Calculated properties

- RhSbS3 (P21/m), ultrathin sheet, 3 layers thick: r²SCAN+D3(BJ)+SOC cleavage energy 0.36 J/m2
- Y2CI2 (P-3m1), sheet, 3 layers: rVV10 cleavage energy 0.35 J/m2
- Ta2Cr2O11 (R-3m), sheet, 2 layers: r²SCAN+rVV10 cleavage energy 0.39 J/m2
- Zr3TiSe8 (R-3m), ultrathin sheet, 1-layer-thick film: rVV10 cleavage energy 0.36 J/m2